Calculated properties

According to a mean-field microkinetic model on rev-vdW-DF2 (worse than guessing on published processes), thermal ALD of CuAl on Al/Cu-terminated η2-CuAl(001) (axes b < c < a) from Cu(hfac)(vtms), then Al(N(CH3)2)3, then H2 (doses: 10 Pa for 2 s then 100 Pa for 10 s then 100 Pa for 10 s, with 5 s purges, hfac: hexafluoroacetylacetonate, vtms: vinyltrimethylsilane, SiC5H12) (remark: this model missed its lab check; the precursor already loosens a ligand as it lands; the model has no sink for the precursor's carbon, so any that stays limits growth; saturation is unsure, as dense layers rebuild the surface; no growth of CuAl, with solid Al2O3 favoured; that may be false, as this functional puts deposition too far uphill; the co-reactant alone keeps depositing its own metal) has a net Al growth per cycle (100 °C) of 0.00 atoms/nm², a net Cu growth per cycle (100 °C) of 0.00 atoms/nm², a net Al growth per cycle (200 °C) of 0.00 atoms/nm² and a net Cu growth per cycle (200 °C) of 0.00 atoms/nm².